With r2SCAN meta-GGA, we obtain for the monoclinic La2CuSbS6(001) surface (space group P21/c) (La2S2 termination above 2 S) an E_vac − EF of 3.93 eV.
With r2SCAN meta-GGA, we obtain for the orthorhombic DyPd2Ga(001) surface (space group Pnma) (DyGa termination above 2 Pd) an E_vac − EF of 3.75 eV.
With r2SCAN meta-GGA, we obtain for the C15 ErAl2(110) surface (a half-occupied layer of Al termination above ErAl) an E_vac − EF of 4.00 eV.
With r2SCAN meta-GGA, we obtain for the hexagonal Y8CoIn3(10-11) surface (space group P63mc) (Y termination above 2 Y) an E_vac − EF of 3.41 eV.